compound; symmetry; case; theory; remark; result; lab value
Sc2Nb3Ge3; Amm2; (100) surface; r2SCAN; -; surface energy γ 1.83 J m⁻²; -
Cs4SeCl2; I41/amd; -; r2SCAN+rVV10; -; "density ρ 3.60 g/cm³; energy above the convex hull of competing phases 59 meV/atom; atomisation energy per atom 3.05 eV/atom"; -
NaZn2GaTe4; I-42m; -; r2SCAN+rVV10; -; proportion of the equilibrium crystal habit covered by {001} faces 1 %; -
Hf3Cu4Si2; P-62m; -; r2SCAN; -; "shear elastic modulus 90 GPa; Young's modulus 228 GPa"; -
AlAuY; Pnma; -; r2SCAN; -; bulk elastic modulus 101 GPa; -
G-phase Nb6Ni16Si7; -; -; r2SCAN; -; "density ρ 8.07 g/cm³; energy above the convex hull of competing phases -61 meV/atom; atomisation energy per atom 5.64 eV/atom; DOS at EF 0.63 per eV per atom"; -
Sc2CF2; P-3m1; interstitial H; the study of a defect (r2SCAN+rVV10, against HSE06's band edges); -; defect formation energy at mid-gap under the most favorable growth conditions 0.86 eV; -
Ni2O5P; Pnma; -; r2SCAN; -; "density ρ 4.65 g/cm³; energy above the convex hull of competing phases 16 meV/atom; atomisation energy per atom 5.06 eV/atom; DOS at EF 0.08 per eV per atom"; -
LiNbO3-type O3TiZn; R3c; neutral vacant O site; HSE06; -; vacancy-induced change in total magnetic moment 0.00 Bohr magnetons; -
AlPSZn; R3m; -; HSE06; -; theoretical smallest direct gap 3.12 eV; -
FO12Pb5Ta3; P63/m; -; r2SCAN; -; enthalpy of formation -2.21 eV/atom; -
Br2CaO2Pb2; C2/m; (0 1 0) surface plane; r2SCAN+rVV10; about 1.3 eV more on a face of like energy; "E_vac − E_VBM (semilocal DFT) 5.30 eV; semilocal electron affinity χ = E_vac − EC 2.55 eV"; -
Ba8Ca8CrF56Mo7; P1; (1 0 -1) surface plane; r2SCAN+U; -; surface energy γ 0.52 J m⁻²; -
La3PS2; Immm; no spin; r2SCAN; -; cell volume per atom 26.3 Å³ per atom; -
Fe2O5Sr2; Fmmm; -; r2SCANh; -; enthalpy of formation -2.43 eV/atom; Fe2O5Sr2 (Ima2): formation enthalpy -509.6 kcal/mol (298 K)
Pt2Ru3Ta3; Pmmm; (0 0 1) surface plane; r2SCAN; -; surface energy γ 2.83 J m⁻²; -